Computed values

- film of bcc sodium(110) on rhombohedral KErS₂(10-14): r²SCAN+rVV10 shortest distance across the interface 2.85 Å, interface dipole Δ 0.506 eV
- I41md NbP(001) on P42/mnm ZnSb2O6(100): r²SCAN+rVV10 shortest distance across the interface 1.87 Å, interface dipole Δ -1.80 eV
- Cmcm YGe(001) on P-31m CaSb2O6(10-12): r²SCAN+rVV10 with HSE06 band edges (remark: this method failed a lab check: a barrier's change between two metals on one substrate) barrier height ΦBn 0.110 eV, barrier height ΦBp 4.69 eV
- cubic manganese sulfide (100) on top of tetragonal tin dioxide (100): r²SCAN+rVV10 with HSE06 band edges valence band offset of MnS with respect to SnO₂ 2.97 eV, conduction band offset of MnS with respect to SnO₂ 2.94 eV
- P6/mmm TiB2(0001) on R-3m Y2C(0001): r²SCAN+rVV10 interface separation energy 4.49 J/m^2, shortest distance across the interface 2.59 Å, ΔΦ (TiB₂ relative to Y₂C) 2.13 eV
- film of tetragonal zirconium trialuminide (101) on cubic ScNiSb(110): r²SCAN+rVV10 (remark: this method failed a lab check: work of separation) interface separation energy 2.23 J/m^2
- fcc silver(111)/hexagonal gallium(II) sulfide (0001) interface: r²SCAN+rVV10 with HSE06 band edges (remark: this method failed a lab check: a barrier's change between two metals on one substrate) barrier height ΦBn 0.306 eV, barrier height ΦBp 1.97 eV
- R-3c RhF3(01-12) on P3121 AlPO4(10-10): r²SCAN+rVV10 with HSE06 band edges valence band offset of RhF₃ with respect to AlPO₄ 2.34 eV, conduction band offset of RhF₃ with respect to AlPO₄ -2.30 eV
- copper(111) coating on TaN-terminated ε-Fe2N-type ditantalum nitride (−12−11): r²SCAN+rVV10 work of interfacial separation per unit area 3.39 J/m^2, metal–substrate work of adhesion Wa (not exceeding 2σ_metal) 3.39 J/m^2, contact angle (CA) 33.9 deg, interfacial distance 2.12 Å
- film of orthorhombic copper monotelluride (001) on orthorhombic titanium monosilicide (001), fit 2: r²SCAN+rVV10 interface separation energy 0.852 J/m^2, shortest distance across the interface 2.70 Å, ΔΦ (CuTe relative to TiSi) 0.831 eV
- cubic indium phosphide (111)B on top of trigonal GST(0001): r²SCAN+rVV10 with HSE06 band edges valence band offset of InP with respect to Ge₂Sb₂Te₅ -0.133 eV, conduction band offset of InP with respect to Ge₂Sb₂Te₅ 0.916 eV
- film of rhombohedral calcium carbonate (0001) on hexagonal tungsten diselenide (0001): r²SCAN+rVV10 shortest distance across the interface 3.04 Å, interface dipole Δ 0.0623 eV